In4B3P7 in Imm2, #44, P = 6 GPa; GGA-PBEsol; V/N 17.3 Å^3/atom
inverse Heusler Mn2CoSi in F-43m, #216; WC; V/N 10.7 Å^3/atom
MgSc3Pt2 in P4/mmm, #123; GGA-PBEsol; V/N 18.8 Å^3/atom
CuZr in Cm, #8; SevenNet-l3i5 (machine-learned potential); V/N 17.6 Å^3/atom
FeCuSi in P63/mmc; r²SCAN (remark: not the ground state; doubtful); V/N 11.6 Å^3/atom
Sr2IrPt3In4 in P-4m2, at 3 GPa; r²SCAN+D3(BJ)+SOC; V/N 21.8 Å^3/atom
Nb3Ag in Pm-3n; optB88-vdW; V/N 18.0 Å^3/atom
Ba5Bi2OSe in P4/mmm, #123; r²SCAN; V/N 38.1 Å^3/atom